Simulation summary

compound; symmetry; case; theory; remark; energy relative to the R-3m order [meV/atom]
MgCa; R-3m, no. 166; C2/m order; MS2; doubtful: it includes the strain energy of another functional's geometry; 0.851
WTaC2; Imma, no. 74; -; PET-OMAD-S (machine-learned potential); -; 10.91
BiKS2; Cmmm, no. 65; P2/m order with 67% unlike pairs; DFT (PBEsol); -; 249.7
SnGeTe2; P4/mmm; -; DFT (PBE); doubtful: it includes the strain energy of another functional's geometry; 25.52
PtAu; Fd-3m; -; DFT (PBEsol); doubtful; 0.946
ordered PbSe0.5Te0.5; Imma, no. 74; -; DFT (PBEsol); -; 13.87
B2 FeCo; -; -; DFT (PBEsol); doubtful: it includes the strain energy of another functional's geometry; -104.2
Nb2CN; Fd-3m, no. 227; -; WC; doubtful: it includes the strain energy of another functional's geometry; 3.869
ScGaN2; Imma; -; DFT (PBE); doubtful: it includes the strain energy of another functional's geometry; 22.55
ordered Sr0.5Ca0.5F2; Fd-3m, no. 227; -; DFT (PBEsol); -; 0.216
BiNaSe2; Imma, no. 74; -; DFT (PBE); -; 63.43
Hf2CN; Fd-3m, no. 227; -; DFT (LDA); doubtful: it includes the strain energy of another functional's geometry; 0.178
Zr2CN; Fd-3m, no. 227; -; PET-OMAD-S (machine-learned potential); -; 0.038
ordered Ba0.5Sr0.5O; Imma, no. 74; P-1 order; DFT (LDA); -; 17.82
RhCo; P4/mmm; -; DFT (r2SCAN); doubtful: it includes the strain energy of another functional's geometry; 197.6
ordered Mg0.5Zn0.5O; P4/mmm, no. 123; -; r²SCAN+rVV10; doubtful: it includes the strain energy of another functional's geometry; -1.996